First-principles data

FeNi3B2 (space group Fmm2, orthorhombic)
functional: PBEsol
remark: not the ground state
lowest optical phonon frequency at Γ (imaginary shown as negative): 145.6 cm⁻¹

ClF (space group P21/c, monoclinic)
functional: r2SCAN+D3(BJ)
lowest optical phonon frequency at Γ (imaginary shown as negative): 52.23 cm⁻¹

ordered HfS1.5Se0.5 (space group C2/m, monoclinic)
functional: HSE06+D3(BJ)
heat of formation: -1.78 eV/atom

ordered Ge0.125Si0.875 (space group I-42m, tetragonal)
functional: r2SCAN
a: 5.465 Å
cell parameter along the c axis: 10.93 Å
density: 2.740 g/cc
⟨dNN⟩: 2.359 Å
smallest first-neighbour distance of germanium: 2.397 Å
largest Ge–ligand distance in the first coordination shell: 2.397 Å